First-principles data

## GdAl23GeSi5O48 (Pm, No. 6)
r2SCAN meta-GGA results
remark: the magnetic order is undecided
maximum magnetic moment on an individual atom: 6.80 Bohr magnetons

## Pb2Bi23MnThTeSe18S3 (P1, No. 1)
r2SCAN+rVV10 results
remark: the magnetic order is undecided
magnetic moment per atom: 0.10 μB per atom

## SrNiGa2Ge (I4mm), (101) surface, no spin
r2SCAN meta-GGA results
surface energy per unit area: 1.03 J/m²

## Al3SbP2 (P-4m2)
HSE06 hybrid DFT results
computed energy gap: 1.28 eV